Simulation summary

Formula	Space group	Method	Result
LaNb₂Ru₃	P4/mmm, #123	SevenNet-0 (machine-learned potential)	VRH shear modulus G 13.83 GPa; E_VRH 40.37 GPa; second-order elastic constant C11 204.6 GPa; second-order elastic constant C12 158.4 GPa; second-order elastic constant C13 140.2 GPa; second-order elastic constant C33 218.4 GPa
Al₂GaP₃Ge₃S₃	P31m, #157	PET-OMat-S+D3(BJ) (machine-learned potential)	VRH shear modulus G 28.26 GPa; E_VRH 67.61 GPa; highest Γ-point phonon frequency of the simulation cell 435.3 1/cm; AlPGeS–GaPGeS mixing energy (P3m1 endmembers as reference) -2.588 meV per atom; Poisson's ratio ν_H in the Hill approximation 0.196
CaYIr2Ga	Imm2	PET-MAD-S 1.6 (machine-learned potential)	VRH shear modulus G 43.99 GPa; E_VRH 116.4 GPa; Poisson's ratio ν_H in the Hill approximation 0.323; polycrystalline P-wave velocity 4.186 km/s; isotropic aggregate V_S 2.141 km/s; Θ_D (elastic) 262.3 K
TlVF₆	R-3m, #166	PET-MAD-S 1.6 (machine-learned potential)	VRH shear modulus G 7.29 GPa; E_VRH 19.35 GPa; second-order elastic constant C11 39.06 GPa; second-order elastic constant C12 16.01 GPa; second-order elastic constant C13 5.22 GPa; second-order elastic constant C33 38.07 GPa